Compound & Symmetry & System & Theory & Remark & Result & experiment \\
\hline
ScNi$_{2}$Zn$_{10}$ & P$\bar{1}$, No. 2 & Co$_{\mathrm{Ni}}$, 1 of 4 replaced & r²SCAN & - & substitution energy 0.75 eV & - \\
L12 NbRu$_{3}$ & Pm$\bar{3}$m, No. 221 & Sc$_{\mathrm{Ru}}$, 1 of 24 replaced & PET-OMAD-S (machine-learned potential) & - & substitution energy -0.07 eV & - \\
CaMgZn$_{2}$Al$_{2}$ & P$\bar{3}$m1, No. 164 & Ga$_{\mathrm{Zn}}$, 1 of 12 replaced & r2SCAN+SOC & - & substitution energy -0.23 eV & - \\
NiCu & P6$_{3}$/mmc, No. 194 & - & GGA-PBEsol & - & volume 10.8 Å³/atom & - \\
SrRuFeGe2 & I-4m2 & neutral V_Sr defect, 25-atom supercell, elemental reference states & r2SCAN+rVV10 & doubtful: it includes the strain energy of another functional's geometry & formation energy 3.58 eV & - \\
CaMg11Pd & P-1 & neutral Pd-on-Mg antisite (next to 2 Ca, 9 Mg and 1 Pd), 26-atom cell & r²SCAN & - & density of states within about 0.4 eV of the Fermi level 0.453 states/eV per atom & - \\
RhInBi & F$\bar{4}$3m, No. 216 & - & r²SCAN & - & volume 22.8 Å³/atom & - \\
TaPd & P4/nmm, No. 129 & Au$_{\mathrm{Pd}}$, 1 of 16 replaced & r2SCAN+rVV10 & - & substitution energy 0.53 eV & - \\
Zn$_{2}$Al$_{7}$ & P$\bar{3}$1m, No. 162 & Ni$_{\mathrm{Zn}}$, 1 of 6 replaced & rMS-RPBEl & doubtful & density of states within about 0.4 eV of the Fermi level 0.348 states/eV per atom & - \\
alpha-V$_{2}$O$_{5}$(100) surface & - & t$_{film}$ = 8.8 Å & GGA-PBEsol & - & electron affinity 5.74 eV & V2O5 (Pmmn): electron affinity 6.46 eV \\
Hf$_{3}$Zr$_{4}$VN$_{8}$ & R$\bar{3}$m, No. 166 & neutral vanadium-on-zirconium antisite defect (site 2 of 2), 32-atom host supercell, chemical potentials taken from the elemental phases & r²SCAN & doubtful & formation energy 1.12 eV & - \\
Ca$_{4}$Ga$_{2}$Al(10$\bar{1}$1) surface & R$\bar{3}$m, No. 166 & t$_{film}$ = 8.7 Å & r²SCAN & - & surface energy 0.87 J/m2 & - \\
Hf$_{3}$PdNiAuAl$_{3}$ & P3, No. 143 & neutral H$_{\mathrm{i}}$, 27-atom host supercell, chemical potentials taken from the elemental phases & r2SCAN+SOC & doubtful: it includes the strain energy of another functional's geometry & formation energy 0.13 eV & - \\
Ti$_{4}$Al$_{5}$(110) surface & I4/mmm, No. 139 & t$_{film}$ = 18.3 Å & r²SCAN & - & surface energy 1.95 J/m2 & - \\
Ba$_{2}$Ir$_{2}$BGe$_{2}$ & C2/m, No. 12 & neutral B$_{\mathrm{Ir}}$, 28-atom host supercell, chemical potentials taken from the elemental phases & r²SCAN & - & formation energy 2.32 eV & - \\
In$_{3}$BiTe & P2$_{1}$/m, No. 11 & - & GGA-PBEsol & - & bulk modulus 23 GPa & - \\
Nb2WB6 & R-3m & - & r2SCAN-L & doubtful: it includes the strain energy of another functional's geometry & formation energy -0.47 eV/atom & - \\
La$_{3}$CuN$_{3}$ & P4/mmm, No. 123 & neutral V$_{\mathrm{N}}$ (next to 1 Cu), cell size N$_{atoms}$ = 28 & DFT-LDA & - & density of states within about 0.4 eV of the Fermi level 0.292 states/eV per atom & - \\
InAu$_{2}$Sb & P$\bar{6}$m2, No. 187 & neutral Au$_{\mathrm{In}}$, cell size N$_{atoms}$ = 32 & r2SCAN-L & - & density of states within about 0.4 eV of the Fermi level 0.327 states/eV per atom & - \\
In$_{2}$CS & P$\bar{4}$m2, No. 115 & - & PBE0+SOC & - & volume 20.6 Å³/atom & - \\
Ga$_{3}$Al$_{3}$Sb$_{2}$PAs$_{3}$ & Cm, No. 8 & - & HSE & - & calculated smallest direct gap 1.831 eV & - \\
NbFeIrAl & F$\bar{4}$3m, No. 216 & - & HISS & doubtful: the run may have ended in a false, metastable or unconverged electronic or spin state & net magnetic moment 0.25 μB/atom & - \\
La$_{3}$YRu$_{4}$Pb$_{4}$Si$_{4}$ & Cm, No. 8 & - & r²SCAN & - & formation energy -0.73 eV/atom & - \\
Sn3Ge2Si7 & Pm & As substituting for Ge (next to 3 Si and 1 Sn), 1 in 8 & HSE & - & calculated widest gap near the Fermi level 0.689 eV; calculated gap between filled and empty levels 0.000 eV & - \\